| Compound | Case | Method | Remark | Result |
|---|---|---|---|---|
| In(101)–Al-terminated LiAlO₂(101) interface | - | r2SCAN+rVV10 | this method failed a lab check: a work of adhesion's change between two substrates | reversible work per unit area to separate the interface into two free surfaces 0.89 J/m2; effective work of adhesion min(W_sep, 2γ_metal) 0.89 J/m2; contact angle θ 44 ° |
| Ti substituting for Ni at the NiSi(100)/Si(111) interface | 0.65 × 10¹⁴ atoms per square centimeter | r2SCAN | another sort of site lies lower; an idealized interface; this method failed its lab check | change in the conduction-band Schottky barrier with dopant segregation (doped − undoped) 0.02 eV |
| Fe on H-terminated diamond(001) | - | r2SCAN with HSE06 band edges | this method failed its lab check | Schottky barrier to the conduction band 4.94 eV; Schottky barrier to the valence band 0.36 eV |
| W(110)–Si-terminated Mo₅Si₃(110) interface | - | r2SCAN+rVV10 | - | reversible work per unit area to separate the interface into two free surfaces 4.38 J/m2; effective work of adhesion min(W_sep, 2γ_metal) 4.38 J/m2; contact angle θ 83 °; interfacial distance 1.87 Å |